First-principles data

Calculations on N_{O}-Sn_{Hf} in monoclinic hafnium oxide (charge -1, on the O site with 4 Hf at 2.14 to 2.25 Å) with r2SCAN yield a Bader charge of O (one atom 3.1 Å from the defect's centre) of -1.29 e, a Bader charge of O (one atom 3.2 Å from the defect's centre) of -1.29 e, a Bader charge of O (one atom 3.3 Å from the defect's centre) of -1.30 e, a Bader charge of O (one atom 3.4 Å from the defect's centre) of -1.29 e, a Bader charge of O (one atom 3.5 Å from the defect's centre) of -1.35 e and a Bader charge of Hf (one atom 3.6 Å from the defect's centre) of 2.64 e. Calculations on Cl_S in a penta-PdS2 single layer without substrate with r²SCAN+rVV10 (remark: a lower bound, as the guest's own compounds aren't counted; not checked against measurements) yield a formation energy when neutral (S-rich, with Cl from Cl2 gas) of 0.35 eV and a formation energy when neutral (Pd-rich, with Cl from Cl2 gas) of 0.03 eV. Calculations on Lu3Ir (space group Pnma, No. 62) (r2SCAN structure, axes c < a < b) with LAK + Boltzmann transport with a constant mean free path (remark: not checked against measurements) yield a transverse orbital magnetoresistance Δρ/ρ (averaged over three axes, with field times mean free path at 100 T nm) of 4.2 %, a transverse orbital magnetoresistance Δρ/ρ (averaged over three axes, with field times mean free path at 1000 T nm) of 86 %, a longitudinal orbital magnetoresistance Δρ/ρ (averaged over three axes, with field times mean free path at 100 T nm) of 1.7 % and a longitudinal orbital magnetoresistance Δρ/ρ (averaged over three axes, with field times mean free path at 1000 T nm) of 28 %. With transition-state theory with Eckart tunneling on r²SCAN-D4//ωB97X-D3(BJ), we obtain for the gas-phase reaction Hf(CH3)2Cp2 + SiH(OSiH3)3 → HfH(CH3)Cp2 + Si(CH3)(OSiH3)3 (second reactant: a molecular model of a hydride; surface modeled: silica) (remark: not checked against measurements) a log10 of the rate constant in cm³ molecule⁻¹ s⁻¹ (100 °C, high-pressure limit) of -27.8, a log10 of the rate constant in cm³ molecule⁻¹ s⁻¹ (200 °C, high-pressure limit) of -25.6, a log10 of the rate constant in cm³ molecule⁻¹ s⁻¹ (300 °C, high-pressure limit) of -24.2 and a log10 of the rate constant in cm³ molecule⁻¹ s⁻¹ (400 °C, high-pressure limit) of -23.2. With r2SCAN, we obtain for an isolated Al adatom on cubic L1_2 Al3Zr(100) with mixed Al/Zr termination (ideal cut, lowest-energy termination) (remark: not checked against measurements) an effective formation energy (against the bulk, stoichiometric crystal at 300 °C) of 1.11 eV. Calculations on the gas-phase reaction [AlH2(OtBu)]2 → 2 AlH2(OtBu) with CCSD(T)//PBE0-D3(BJ) (remark: not checked against measurements) yield a dissociation enthalpy at 298 K of 261.6 kJ/mol. Calculations on an isolated pair of neutral Mg and Tc atoms (lowest electronic state found, relative to the separate atoms) with scalar-relativistic CCSD(T) (remark: not checked against measurements) yield an interaction energy (1.4 Å apart) of 18.38 eV, an interaction energy (1.5 Å apart) of 12.25 eV, an interaction energy (1.6 Å apart) of 8.222 eV, an interaction energy (1.8 Å apart) of 3.718 eV, an interaction energy (2 Å apart) of 1.811 eV and an interaction energy (2.2 Å apart) of 0.887 eV. Calculations on the TaN(10-11) surface reaction CH3OH* → CH3O* + H* (ε phase, N-terminated slab) with harmonic transition-state theory on r²SCAN+rVV10//rev-vdW-DF2 (remark: the same calculation in rev-vdW-DF2 missed its lab check on barriers) yield a log10 of the forward rate constant in s⁻¹ (200 °C) of 11.6, a log10 of the forward rate constant in s⁻¹ (300 °C) of 11.7, a log10 of the forward rate constant in s⁻¹ (400 °C) of 11.8, a log10 of the backward rate constant in s⁻¹ (300 °C, per site at unit coverages) of -4.9 and a log10 of the reaction probability per collision from the gas (300 °C) of 0.0. With r²SCAN ΔSCF on r²SCAN+rVV10 geometries, we obtain for an N atom (in C6H17N2OZr; bonded to 2 C and Zr) of the adsorbed product of the step O-Zr(NEtMe)3* + H2O → O-Zr(NEtMe)2(OH)* + HNEtMe (earlier: Zr(NEtMe)4 binds at O-H and loses NEtMe as HNEtMe) on hydroxyl-covered monoclinic ZrO2(-111) with a bridging OH density of 4.5 × 10¹⁴ cm⁻² (coverage 0.75 per nm²) (remark: its lab check passed, but had no case like this; the product may have lower forms) a core-level N 1s binding energy (from the vacuum level of the adsorbate-free surface, calibrated to one measured line) of 402.35 eV. Calculations on a free pair of neutral zinc and bismuth atoms (lowest electronic state found, head-on collision, by centre-of-mass energy) with scalar-relativistic CCSD(T) (remark: not checked against measurements) yield a distance of closest approach (at 300 eV) of 0.926 Å. Calculations on wurtzite AlN with Zn on 16.7% of the cation sites and Si on 16.7% of the cation sites ((0001) film at 0% biaxial strain, one quasi-random Al32Zn8Si8N48 cell) with r²SCAN+rVV10 (remark: this method missed its lab check) yield an electromechanical coupling kt² of 4.1 %. Calculations on gaseous MoCl4(OEt) (name: tetrachloro(ethoxo)molybdenum) with ωB97M-V//ωB97X-D3(BJ) (remark: the ion is at best metastable) yield a change in the cation's energy on relaxing from the neutral's geometry of -0.34 eV.